Simulation summary

* orthorhombic TiTa6Rh (Amm2, no. 38): r2SCAN elastic constant C44 65.1 GPa, elastic constant C55 82.8 GPa, elastic constant C66 79.7 GPa
* tetragonal Sr2NiIn2Sn4 (I4/mmm, no. 139): r2SCAN elastic constant C11 67.7 GPa, elastic constant C12 48.8 GPa, elastic constant C13 37.1 GPa, elastic constant C33 82.3 GPa, elastic constant C44 18.0 GPa, elastic constant C66 14.9 GPa
* tetragonal HfNi9Al2 (P4/mmm, no. 123): r2SCAN elastic constant C11 291 GPa, elastic constant C12 149 GPa, elastic constant C13 164 GPa, elastic constant C33 270 GPa, elastic constant C44 138 GPa, elastic constant C66 130 GPa
* SrNiPdIn5 (Imm2): r2SCAN elastic constant C11 102 GPa, elastic constant C12 49.0 GPa, elastic constant C13 32.4 GPa, elastic constant C22 119 GPa, elastic constant C23 57.9 GPa, elastic constant C33 99.8 GPa
* cubic Cs2LiY(BH4)6 (Fm-3, no. 202): r2SCAN elastic constant C11 29.0 GPa, elastic constant C12 15.3 GPa, elastic constant C44 14.4 GPa
* orthorhombic Sr7Ag2Au2 (Imm2, no. 44): r2SCAN elastic constant C11 39.2 GPa, elastic constant C12 22.1 GPa, elastic constant C13 20.7 GPa, elastic constant C22 33.7 GPa, elastic constant C23 15.8 GPa, elastic constant C33 33.0 GPa
* monoclinic Sc8Ga2Sn (C2/m, no. 12): r2SCAN elastic constant C46 8.2 GPa
* tetragonal LaCoCuGe2 (I-4m2, no. 119): r2SCAN elastic constant C11 187 GPa, elastic constant C12 45.8 GPa, elastic constant C13 74.5 GPa, elastic constant C33 160 GPa, elastic constant C44 82.2 GPa, elastic constant C66 64.1 GPa